Computed values

Q: What does MS2 give for a neutral vacant Ge site (next to 1 Ge and 3 Si) in Ge$_4$Si$_3$C$_3$ (#8) (30 atoms per supercell, pure elements as reference) (remark: doubtful: it includes the strain energy of another functional's geometry)?
A: The E$_f$ is -0.62 eV.

Q: What does LDA give for Pd on the Mo site (6-fold site) in Mo$_3$B$_2$ (#127) (1/18 substitution)?
A: The DOS within ~0.4 eV of E$_F$ is 0.510 states/eV per atom.